At the MS1 level, monoclinic BaSrPdPtH8 (space group Cm) shows an energy of mixing ΔE_mix (reference states: Ba2PdPtH8 and Sr2PdPtH8, both in space group C2/m) of 1.951 meV/atom.